{"formula": "α-cristobalite SiO₂(101) surface with 4.9 single silanol groups per nm²", "case": "gain peak (mostly the antisymmetric C-H stretch of CH3 bonded to N; the lower in wavenumber of 2 such) in the infrared difference spectrum (after less before, reacting groups only, field normal to the surface, 20 cm-1 line width) of the step Al-O-H* + Hf(NMe2)4 → Al-O-Hf(NMe2)3* + HNMe2 (earlier: AlMe3 monomer binds at O-H and loses Me as CH4, then H2O replaces the grafted group's Me with OH, releasing CH4 (twice)), cell area 1.6 nm²", "xc": "r2SCAN+rVV10", "remark": "not checked against measurements; the product may have lower forms", "infrared intensity gained (per cell, as that of one line of the same height) [km/mol]": 56}